Simulation summary

| Formula | Symmetry | Functional | Remark | ΔE$_f$ [eV/atom] |
|---|---|---|---|---|
| O$_{10}$Ru$_9$ | P$\bar{1}$ | vdW-DF-C09 | doubtful: it includes the strain energy of another functional's geometry | -0.49 |
| Ba$_2$O$_9$PbScTi$_2$ | P$\bar{3}$m1 | DFT-HSE06 | - | -2.79 |
| Co$_3$Mn$_2$NiPd$_2$ | P$\bar{4}$m2 | MACE-MPA-0 (machine-learned potential) | - | 0.04 |
| AuInPd$_4$ | C2/m | PET-OMAD-S (machine-learned potential) | - | -0.33 |
| Hg$_5$STe$_5$Zn | P3m1 | DFT-PBEsol | - | -0.18 |
| BaGe$_3$Pt | I4mm | DFT-HSE06 | doubtful: it includes the strain energy of another functional's geometry | -0.69 |
| La2PdAl | P4/mmm | RPA@PBEsol | doubtful: it includes the strain energy of another functional's geometry | -0.45 |
| CoTa | Pm$\bar{3}$m | MACE-MPA-0 (machine-learned potential) | not the ground state | -0.10 |
| CoFe$_3$Nb$_2$ | P6$_3$/mmc | DFT-r2SCAN | doubtful: it includes the strain energy of another functional's geometry | 0.03 |
| SnTiBr6 | Fm-3m | DFT-r2SCAN | - | -1.14 |
| InScSe$_2$ | R3m | PET-OMAD-S (machine-learned potential) | - | -1.18 |
| ClRuTe | C2/m | rev-vdW-DF2 | - | -0.26 |
| Hf$_6$RuSeTe | P$\bar{6}$ | PET-OMat-S (machine-learned potential) | - | -0.48 |
| LiSc2NbO6 | R3 | MACE-MPA-0 (machine-learned potential) | - | -3.14 |
| ordered Hf$_{0.25}$Zr$_{0.75}$O$_2$ | R$\bar{3}$m | DFT-PBEsol | - | -3.48 |
| CsLiOsO4 | I-4 | BLYP | - | -1.66 |